Within PBEsol, orthorhombic Si8Ta3Ti (C222) (+2.4% [010] uniaxial strain, lateral dimensions fixed) is found to have a density of states within about 0.4 eV of the Fermi energy of 0.321 states/eV per atom, a strain-induced change in total energy of 9.174 meV per atom and a uniaxial stress (tension positive) of 8.560 GPa. Within PBEsol, monoclinic Ge3SiSn2 (Cm) (under uniaxial strain of +0.5% in the [010] direction) is found to have a density of states within about 0.4 eV of the Fermi energy of 0.123 states/eV per atom, a strain-induced change in total energy of 0.146 meV per atom and a uniaxial stress (tension positive) of 0.463 GPa. Within revTPSS, Nb3TaO8 (C222) is found to have a density of states within about 0.4 eV of the Fermi energy of 0.205 states/eV per atom. Within PBE, monoclinic CIrS4 (P2_1/c) (under uniaxial strain of +0.75% in the [100] direction) is found to have a density of states within about 0.4 eV of the Fermi energy of 0.136 states/eV per atom. Within LAK, tetragonal FePt3 (P4/mmm) ((001) plane strained biaxially by +0.75%) is found to have a density of states within about 0.4 eV of the Fermi energy of 0.645 states/eV per atom and a largest atomic spin magnetic moment of 3.627 μB. Experiment gives unstrained FePt3 (Cu3Au type, Pm-3m) an ordered moment of 3.3 μB (for Fe, atomically ordered, neutron diffraction). Within r2SCAN+rVV10, L11 CoPt (R-3m) (treated as non-magnetic) is found to have a density of states within about 0.4 eV of the Fermi energy of 1.954 states/eV per atom and a total energy with respect to the ferromagnetically initialised solution of 732.8 meV per Co atom. Within vdW-DF-cx, nickelphosphide (trinickel phosphide) is found to have a density of states within about 0.4 eV of the Fermi energy of 0.645 states/eV per atom. Pd7Se2 (P21/c) was studied in PBEsol, where its density of states within about 0.4 eV of the Fermi energy equals 0.561 states/eV per atom. monoclinic CoCu2In6Pd3 (P2/m) was studied in r²SCAN, where its density of states within about 0.4 eV of the Fermi energy equals 0.431 states/eV per atom, its spin polarization near EF equals -19.66 % and its largest atomic spin magnetic moment equals 1.331 μB. V2TaNbO8 (Pm) (no spin) was studied in vdW-DF-C09, where its density of states within about 0.4 eV of the Fermi energy equals 0.700 states/eV per atom. Within TPSS, tetragonal Mg2Mn2N (P4/mmm) is found to have a density of states within about 0.4 eV of the Fermi energy of 0.558 states/eV per atom and a largest atomic spin magnetic moment of 3.765 μB. Within AM05, tetragonal AsMn2Na2P (P4mm) (antiferromagnetic order between adjacent (001) planes) is found to have a density of states within about 0.4 eV of the Fermi energy of 0.569 states/eV per atom and a largest atomic spin magnetic moment of 1.548 μB. Within PBEsol, B1 indium mononitride (remark: doubtful) is found to have a density of states within about 0.4 eV of the Fermi energy of 0.041 states/eV per atom. Within r2SCAN+D3(BJ), trigonal ordered Bi2Se0.5S0.5 (P-3m1) is found to have a density of states within about 0.4 eV of the Fermi energy of 0.391 states/eV per atom. monoclinic PtSi8Ti6Zr (Pm) (P = 7.5 GPa) was studied in TPSS, where its density of states within about 0.4 eV of the Fermi energy equals 0.488 states/eV per atom. trigonal ReS6Se2W3 (P3m1) was studied in PBE+D3(BJ), where its density of states within about 0.4 eV of the Fermi energy equals 0.222 states/eV per atom. Within PBEsol+D3(BJ), AuCuSn2 (P-3m1) is found to have a density of states within about 0.4 eV of the Fermi energy of 0.326 states/eV per atom. Mn3CuZn4 (Im-3m) was studied in LDA, where its density of states within about 0.4 eV of the Fermi energy equals 0.598 states/eV per atom and its largest atomic spin magnetic moment equals 3.130 μB. Within PBEsol, orthorhombic Cu2Ga2HfO8Sn (Imm2) is found to have a density of states within about 0.4 eV of the Fermi energy of 0.291 states/eV per atom, a spin polarization near EF of -32.15 % and a largest atomic spin magnetic moment of 0.166 μB. hexagonal HfN4NbTa2 (P-6m2) (P-6m2-type order, 40% pairs of dissimilar atoms) was studied in PBEsol, where its density of states within about 0.4 eV of the Fermi energy equals 0.228 states/eV per atom and its relative energy taking the P3m1 atomic ordering with 20% unlike-species pairs as zero equals -5.271 meV per atom. Within PBE, tetragonal Hf2NbO8Zr (P-4m2) (under uniaxial strain of +1.5% in the [110] direction) (remark: doubtful: the average over energy may be far from the value at the Fermi level itself, and can even change the other way) is found to have a density of states within about 0.4 eV of the Fermi energy of 0.259 states/eV per atom. VSi5C6 (P3m1) (spins alternating (0001) planes) was studied in PBEsol, where its density of states within about 0.4 eV of the Fermi energy equals 0.173 states/eV per atom, its largest atomic spin magnetic moment equals 0.400 μB and its energy relative to the ferromagnetically initialized configuration equals -0.02 meV per V atom. monoclinic Nb3O8V (C2/m) was studied in WC, where its density of states within about 0.4 eV of the Fermi energy equals 0.479 states/eV per atom, its spin polarization near EF equals 27.82 % and its largest atomic spin magnetic moment equals 1.816 μB. monoclinic C5GeSi6 (Cm) (P = 4 GPa) was studied in PBE, where its density of states within about 0.4 eV of the Fermi energy equals 0.088 states/eV per atom. TaNb2N3 (P-62m) was studied in optB88-vdW, where its density of states within about 0.4 eV of the Fermi energy equals 0.193 states/eV per atom. Within PBEsol, LiO4Ti2 spinel ((001) plane strained biaxially by +1.5%) is found to have a density of states within about 0.4 eV of the Fermi energy of 0.335 states/eV per atom, a strain-induced change in total energy of 2.874 meV per atom and a ⟨σ∥⟩ (tension positive) of 2.844 GPa. Within PBEsol, monoclinic C5Si7 (Cm) is found to have a density of states within about 0.4 eV of the Fermi energy of 0.169 states/eV per atom. Within r2SCAN+rVV10, monoclinic Ni3PtSi4Ti4 (Pm) ((001) plane strained biaxially by +1.2%) (remark: doubtful: the average over energy may be far from the value at the Fermi level itself, and can even change the other way) is found to have a density of states within about 0.4 eV of the Fermi energy of 0.473 states/eV per atom. Within PBEsol, cubic rhenium ditelluride (Pa-3) is found to have a density of states within about 0.4 eV of the Fermi energy of 1.019 states/eV per atom. hexagonal HfMo2N3 (P-6m2) ((0001) plane strained biaxially by +2.4%) was studied in SCAN, where its density of states within about 0.4 eV of the Fermi energy equals 0.423 states/eV per atom. orthorhombic ordered Zr0.25Ti0.75Si2 (C222) was studied in PBEsol, where its density of states within about 0.4 eV of the Fermi energy equals 0.343 states/eV per atom. Within PBE, trigonal CrMoN2 (P-3m1) (P-3m1-type order, 25% pairs of dissimilar atoms) (remark: doubtful: the cells may differ in a second way, such as a distortion that only some of them made, so their differences needn't come from the stated change) is found to have a density of states within about 0.4 eV of the Fermi energy of 0.639 states/eV per atom.